| compound | space group | system | functional | result | observed |
|---|---|---|---|---|---|
| Ga3N2As | I-4m2 | - | r2SCAN | θ_D from elastic constants 465.6 K | - |
| rhombohedral AgVS₂ | R3m | - | PET-OMat-S (machine-learned potential) | atomic volume 17 Å³ per atom | - |
| monoclinic Cu₂MnSiS₃Se | Cm | - | rSCAN | largest on-site spin moment 4.364 μ_B | - |
| rhombohedral Ga₂TeS | R3m | - | sX-LDA | calculated bandgap 1.1 eV | - |
| tetragonal Ti₅RuFe₄ | P4/mmm | - | PBEsol | heat of formation -0.5 eV per atom | - |
| hexagonal manganese disulfide | P6₃mc | biaxial ε_∥ = -3.6%, (0001) plane | LDA | N(E) within ~0.2 eV of E_F 0.653 states/eV per atom; spin polarization near the Fermi level -4.45 %; largest on-site spin moment 1.907 μ_B | unstrained MnS2 (Pa-3): ordered moment = 5 μB (for Mn, 4.2 K) |
| monoclinic C₆H₇NSe₃ | P2₁/m | - | HSE06+D3 | atomic volume 14 Å³ per atom | - |
| cubic hafnium nitride | F-43m | - | PBEsol | transverse acoustic velocity v_T in polycrystalline form 2.780 km/s; θ_D from elastic constants 380.9 K | HfN (B1, Fm-3m): Debye temperature = 421 K (calorimetric, computed per mole of metal atoms, not per mole of all atoms, low-temperature specific heat) |